Computed values

formula; symmetry; theory; remark; result
VSiF₇; Immm, No. 71; r2SCAN+U+rVV10; -; volume 15 Å^3/atom
Mg₃AgSb₃; P2₁/m, No. 11; r2SCAN+rVV10; -; magnetic moment 0.0 μ_B/atom
Ni₂Ga₂O₅; C2/m, No. 12; r2SCAN+U; the magnetic order is undecided; magnetic moment 0.1 μ_B/atom
Sr₂Ga₂Te₅; Pna2₁, No. 33; r2SCAN; -; E_form -1.1 eV/atom
CaMg₃S₄; I4̄2m, No. 121; r2SCAN; -; volume 25 Å^3/atom
TlCrTe2; Fd-3m; HSE06; -; calculated E_gap 0.0 eV
Rh2WO6; Pnma; r2SCANh; -; "calculated minimum vertical gap between the valence and conduction bands 2.08 eV; calculated band gap including spin-orbit coupling 1.85 eV; mass per unit volume 7.66 g/cc; decomposition energy (negative if stable) 74 meV/atom"
Be₂AlF₇; R3̄, No. 148; the RPA on formation and cohesion (on r2SCAN's orbitals); -; "E_f (RPA) -3.62 eV/atom; RPA atomization energy per atom 5.09 eV/atom"
Cr₂Ge; P31m, No. 157; r2SCAN; -; "largest local moment 3.19 μB; saturation magnetization 0.00 T; absolute spin polarisation at the Fermi level 0.00 %"
Zr5B3; R-3m; r2SCAN; -; "mass per unit volume 5.70 g/cc; decomposition energy (negative if stable) 207 meV/atom; crystal binding energy relative to isolated atoms 6.27 eV/atom; N(EF) 0.75 per eV per atom"
TiNi₂Si₂Bi; Pmmm, No. 47; r2SCAN; the magnetic order is undecided; magnetic moment 0.0 μ_B/atom
CuFeSe2; I-42d; r2SCAN; -; magnetic moment 0.0 μ_B/atom
ZnCo₂O₄; Fd3̄m, No. 227; r2SCAN+U; -; volume 9 Å^3/atom
CaMnAl₂O₆; P2₁/c, No. 14; r2SCAN+U+rVV10; -; volume 10 Å^3/atom
YMn₂GaZr₂N₆ (110); Cm, No. 8; r2SCAN; may be polar; surface energy σ 1.6 J m⁻²
gamma-P3N5; Imm2; HSE06; -; calculated minimum vertical gap between the valence and conduction bands 4.82 eV